First-principles data

compound & symmetry & case & functional & result \\
\hline
tetragonal Fe$_{6}$CoPt$_{2}$Ni & P4mm & - & SevenNet-l3i5 (machine-learned potential) & lowest optical-branch frequency at the BZ center (negative for an imaginary mode) 44.53 cm-1 \\
trigonal Zn$_{4}$S$_{2}$SeTe & P3m1 & - & Stillinger-Weber (force field) & lowest optical-branch frequency at the BZ center (negative for an imaginary mode) 55.70 cm-1 \\
monoclinic MnCoPt$_{2}$Ni$_{2}$ & P2/m & - & PET-OMat-S (machine-learned potential) & lowest optical-branch frequency at the BZ center (negative for an imaginary mode) 65.20 cm-1 \\
PtNiCu3Al5 & P4mm & - & MACE-MPA-0 (machine-learned potential) & lowest optical-branch frequency at the BZ center (negative for an imaginary mode) 57.23 cm-1 \\
tetragonal Fe$_{3}$B & I-42m & - & PET-OMat-S (machine-learned potential) & lowest optical-branch frequency at the BZ center (negative for an imaginary mode) -61.93 cm-1 \\
triclinic C$_{10}$H$_{10}$Cl$_{2}$HgN$_{6}$O$_{2}$ & P-1 & external pressure of 6 GPa & r2SCAN+D3(BJ) & lowest optical-branch frequency at the BZ center (negative for an imaginary mode) 26.28 cm-1 \\
Ca2MgO3 & P-3m1 & - & PBEsol+D3(BJ) & lowest optical-branch frequency at the BZ center (negative for an imaginary mode) 175.4 cm-1 \\
hexagonal PuSb & P6$_{3}$/mmc & - & PBEsol & lowest optical-branch frequency at the BZ center (negative for an imaginary mode) 70.18 cm-1 \\
Hg5S4Te & I-4 & - & MACE-MPA-0 (machine-learned potential) & lowest optical-branch frequency at the BZ center (negative for an imaginary mode) 20.97 cm-1 \\
orthorhombic MnRuCo$_{3}$Ni$_{3}$ & Amm2 & - & PET-OMat-S (machine-learned potential) & lowest optical-branch frequency at the BZ center (negative for an imaginary mode) 118.5 cm-1 \\
Ti6Ge2Pt & P-62m & - & PBEsol & lowest optical-branch frequency at the BZ center (negative for an imaginary mode) 108.8 cm-1 \\
langasite-type Ca$_{3}$Al$_{3}$Si$_{2}$NbO$_{14}$ & - & - & PBEsol & lowest optical-branch frequency at the BZ center (negative for an imaginary mode) 71.33 cm-1; average ε$_{∞}$ 3.407; long-wavelength index of refraction (isotropic average) 1.846; birefringence n$_{∥}$ − n$_{⊥}$ relative to the optic axis 0.070 \\
orthorhombic CaYCo$_{2}$Ga & Imm2 & - & PBEsol & lowest optical-branch frequency at the BZ center (negative for an imaginary mode) 113.0 cm-1 \\
tetragonal V$_{5}$CuCo$_{4}$ & P4/mmm & - & PBEsol & lowest optical-branch frequency at the BZ center (negative for an imaginary mode) 70.67 cm-1 \\
monoclinic Mn$_{4}$Bi$_{3}$ & C2/m & - & PBEsol & lowest optical-branch frequency at the BZ center (negative for an imaginary mode) 47.59 cm-1 \\
In2SnN & P63/mmc & - & PET-MAD-S 1.6 (machine-learned potential) & lowest optical-branch frequency at the BZ center (negative for an imaginary mode) -31.47 cm-1 \\